Computed values

CsLiHgSe2 (Cmme), copper atom occupying a mercury lattice site, 1/6 substitution
functional: DFT-LDA
remark: doubtful: it includes the strain energy of another functional's geometry
substitution energy: 1.3 eV

RhHg2 (P4/mmm), cadmium atom occupying a mercury lattice site, 1/16 substitution
functional: r2SCAN+SOC
remark: doubtful: it includes the strain energy of another functional's geometry
substitution energy: -0.2 eV